First-principles data

PBEsol gives the (010) surface of Cd2ZnSeTe2 (space group Imm2) (4.3 Å film) a CBM depth below vacuum of 3.63 eV.
PBEsol gives a slab cut parallel to the (001) plane of GeO2 (thickness of about 11 Å, with substitution of the outermost O by S) a CBM depth below vacuum of 5.06 eV.
LDA predicts that a (010)-oriented surface of Cd2HgSeTe2 (space group Imm2) (4.6 Å thick) has a CBM depth below vacuum of 3.81 eV.
HSE06 predicts that a (10-10) film of ZnSe (about 10 Å thick, with S for the outermost Se) has a CBM depth below vacuum of 3.42 eV.
PBEsol gives the (11-20) surface of NaYF4 (space group R-3m) (7.9 Å film) a CBM depth below vacuum of 1.56 eV.
HSE06@PBE gives a (010)-oriented surface of SnSiO4 (space group Cmmm) (9.7 Å thick) a CBM depth below vacuum of 5.25 eV.
r²SCAN+rVV10 predicts that a Se_Br center in a sheet of Sc2F3Br3 (1 of 12 replaced) (remark: doubtful) has a CBM depth below vacuum of 4.97 eV.
LAK predicts that a (110)-oriented surface of chalcopyrite AgInSe2 (8.8 Å thick) has a CBM depth below vacuum of 4.42 eV.
PBE gives a (001)-oriented surface of sodalite-type MgO (9.4 Å thick) a CBM depth below vacuum of 3.74 eV. In the lab, MgO (Fm-3m) shows an electron affinity of 1 eV.
LDA predicts that an atomically thin sheet of WMoSTe3 (space group Pmc2_1) (N = 2 layers) (remark: doubtful) has a CBM depth below vacuum of 3.89 eV.
PBEsol predicts that a (11-20)-oriented surface of wurtzite GaSb (space group P6_3mc) (8.6 Å thick) has a CBM depth below vacuum of 3.91 eV. Measurements on GaSb (zincblende, F-43m) find an electron affinity of 4.03 eV (298 K).
revTPSS predicts that a (010)-oriented surface of YTaO4 (space group P2_1/c) (4.9 Å thick) has a CBM depth below vacuum of 3.09 eV.